First-principles data

compound; case; method; remark; result
pristine surface of amorphous InGaZnO4; O atom (bonded to C, and to Zn of the surface) of intact adsorbed HCOOH, at a coverage of 0.86/nm²; PBEsol ΔSCF on r2SCAN+rVV10 geometries; "its lab check passed, but had no case like this; one small patch, and a learned potential made the glass; at best metastable, as a reacted form is lower; less sure, as electrons probably drifted into a level that the hole pulls down"; "O 1s BE (vs. E_vac of the adsorbate-free surface, one-point calibration to experiment) 538.89 eV; O 1s CLS relative to the substrate component 2.81 eV"
hydroxylated α-Al2O3(0001), with 15.3 bridging OH per nm²; O atom (bonded to W) of intact adsorbed WOF4, coverage 0.73 per nm²; PBEsol ΔSCF on r2SCAN+rVV10 geometries; "its lab check passed, but had no case like this; less sure, as electrons probably drifted into a level that the hole pulls down"; "O 1s BE (vs. E_vac of the adsorbate-free surface, one-point calibration to experiment) 536.63 eV; O 1s CLS relative to the substrate component 2.29 eV"
a-HfO2/a-SiO2 stack; mean line of the regular O atoms inside the amorphous HfO2 in a stack; PBEsol ΔSCF on HSE06 geometries; one small model of the interface; O 1s photoelectron binding energy E_b (from the a-HfO2 valence-band top, scale anchored to one experimental line) 528.68 eV
(111)-oriented bixbyite In2O3 with a bare surface; "surface O atom (bonded to H and 3 In; 0.1 Å above the adsorbate-free surface's top heavy atom) beside reacted EtSH (split into C2H5S (on In) and H (on O)), at a coverage of 0.56/nm²"; r2SCAN ΔSCF on r2SCAN+rVV10 geometries; "its lab check passed, but had no case like this; other products may be lower"; "O 1s BE (vs. E_vac of the adsorbate-free surface, one-point calibration to experiment) 537.00 eV; O 1s CLS relative to the substrate component 2.06 eV; initial-state O 1s chemical shift referenced to the substrate signal 0.94 eV; final-state component of the O 1s CLS (referenced to the substrate line) 1.12 eV"